Simulation summary

clean (010) surface of β-Ga2O3, surface O atom (bonded to 2 Ga, and to Mo of the adsorbate; 0.2 Å below the adsorbate-free surface's top heavy atom) beside reacted MoF6 (split into F4Mo (on Ga and O) and 2 × F (on Ga)), adsorption density 0.73 nm⁻² | r2SCAN ΔSCF on r2SCAN+rVV10 geometries (remark: its lab check passed, but had no case like this; the surface is metastable, as it has a lower form; other products may be lower; less sure, as electrons probably drifted into a level that the hole pulls down) | EB(O 1s) (adsorbate-free surface E_vac = 0, calibrated to one experimental line): 537.71 eV | O 1s relative binding energy (substrate line set to zero): 1.37 eV | final-state component of the O 1s CLS (referenced to the substrate line): -0.44 eV
amorphous ternary oxide containing indium and gallium in a mole ratio of 1 to 5, Ga atom (bonded to 4 O; 3.68 Å from the defect) at interstitial H (charge -1; as H on metal; nearest metals Ga at 1.5 Å, In at 2.3 Å, Ga at 2.3 Å, Ga at 3.5 Å and Ga at 3.5 Å) | r2SCAN (remark: such values missed their lab check; a learned potential made the glass; usually not the lowest form at this charge; includes a lasting rearrangement of the glass) | ⁷¹Ga C_Q: 20.0 MHz | asymmetry ηQ of the quadrupole coupling tensor: 0.70
a-InGaZnO (In:Ga:Zn = 4:1:1), O atom (bonded to 4 In; 3.12 Å from the defect) at interstitial H (charge -1; as a hydroxyl; nearest metals Zn at 2.4 Å, In at 2.5 Å, Zn at 2.7 Å, In at 2.8 Å and In at 3.0 Å) | r2SCAN (remark: not checked against measurements; a learned potential made the glass; it may ionize in a larger cell; metals trap two of the electrons, and in HSE06 such forms are almost never as stable as charge +1; without the cell's charged background, about 0.2 eV higher per unit of positive charge; with the core hole its sign may differ) | initial-state chemical shift of the O 1s binding energy from its mean in the defect-free film: -0.14 eV | initial-state O 1s core-level binding energy shift relative to the same atom in the defect-free structure: 0.24 eV
zinc blende cadmium(II) telluride, molybdenum interstitial, chemical potentials referenced to the elemental phases | r2SCAN+rVV10 with HSE06 band edges (remark: a lower state may be missing; not checked against measurements) | defect formation energy with EF halfway between the VBM and CBM: 3.33 eV | favoured charge state with the Fermi energy at the middle of the band gap: 1 e
amorphous Ga-Zn oxide (Ga:Zn = 5:1), O atom (bonded to 2 Ga and 1 Zn; 3.43 Å from the defect) at interstitial H (charge +1; as a hydroxyl; nearest metals Ga at 2.3 Å, Ga at 2.8 Å, Ga at 2.9 Å, Zn at 2.9 Å and Ga at 3.1 Å) | r2SCAN (remark: such values missed their lab check; a learned potential made the glass) | ¹⁷O quadrupole coupling C_Q (eQV_zz/h): 4.92 MHz | asymmetry ηQ of the quadrupole coupling tensor: 0.39
the gas-phase ligand exchange Sc(MeCp)3 + Al(CH3)3 → Sc(MeCp)2(CH3) + Al(MeCp)(CH3)2 | ωB97M-V//ωB97X-D3(BJ) (remark: not checked against measurements) | TS enthalpy at 298 K relative to separated reactants (singlet pathway, step 1 of 2): -2.7 kJ/mol
amorphous HfO2/amorphous Al2O3 heterostructure, O atom (bonded to 2 Al at 1.78 to 1.79 Å and 1 Hf at 2.04 Å; 3.3 Å from the defect's centre; 1.0 Å into the amorphous Al2O3 from the interface) at interstitial H (charge +1; 0.6 Å into the amorphous HfO2 from the interface) in a stack | HSE06 ΔSCF (remark: atoms' shifts narrowly missed their lab check; one small model of the interface; includes a wider rearrangement of the stack) | O 1s core-level shift with respect to the mean binding energy in the interior of a-Al2O3 without the defect: 0.86 eV
amorphous ternary oxide containing indium and zinc in a mole ratio of 1 to 5, In atom (bonded to 6 O; 3.84 Å from the defect) at an O vacancy holding two H (charge 0; as two H on metals; the missing O was bonded to 2 In and 2 Zn; nearest metals Zn at 2.1 Å, Zn at 2.1 Å, In at 2.2 Å, In at 2.8 Å and Zn at 3.2 Å) | r2SCAN (remark: such values missed their lab check, which had only other elements; a learned potential made the glass) | nuclear quadrupole interaction constant C_Q(¹¹⁵In): -340 MHz | asymmetry ηQ of the quadrupole coupling tensor: 0.31
a-In2O3, H atom (neighbours In at 1.91 Å (which has 6 O), In at 1.98 Å (5 O); nearest O at 2.51 and 2.57 Å) at interstitial H (charge -1; as H on metal; nearest metals In at 1.9 Å, In at 2.0 Å, In at 2.8 Å, In at 3.3 Å and In at 3.6 Å) | r2SCAN (remark: such values missed their lab check, which had only other elements; a learned potential made the glass; usually not the lowest form at this charge) | quadrupolar coupling C_Q(²H): 0.037 MHz | asymmetry ηQ of the quadrupole coupling tensor: 0.64
Al(CH3)3* → Al(CH3)2* + CH3* on the (111) face of Al3Sc, Al/Sc-terminated, with 4.3 N(CH3)2 nm⁻² preadsorbed, cell cross-section 1.16 nm^2 | harmonic transition-state theory on rev-vdW-DF2 (remark: this method missed its lab check on clean surfaces' barriers; the surface itself rearranges; the saddle has no imaginary mode on a rigid slab; the layer rearranges into a higher form than its reference, and a lower one may exist; the barrier may be too low, as DFT didn't follow the whole path) | log10(kf/s⁻¹) at 200 °C: -1.2 | log10(kf/s⁻¹) at 300 °C: 1.1 | log10(kf/s⁻¹) at 400 °C: 2.7
the reaction Al(CH3)F2* → AlF2* + CH3* on Al-terminated D023-ZrAl3(110) | rev-vdW-DF2 | Al-C separation at the saddle point for the dissociating bond: 2.38 Å | ν_imag of the transition state (magnitude, slab frozen): 74 cm⁻¹ | Bader charge on the adsorbate in the transition state (net): -1.24 e | E_ZPE(TS) − E_ZPE(IS): -0.02 eV
AlN (space group P63mc), As on N's site at the threading screw (c-type) dislocation, Burgers vector [0001], line along [0001], lowest core structure found, one defect per 10.0 Å of line | HSE06 on r2SCAN geometries (remark: the same calculation in r2SCAN missed its lab check in Si; the core shifts or is rebuilt, so it depends on the defects' spacing) | binding energy to the dislocation (positive = attractive) at a Fermi level 1.8 eV above the VBM: 6.34 eV | binding energy to the dislocation (positive = attractive) at a Fermi level 3.94 eV above the VBM: 5.27 eV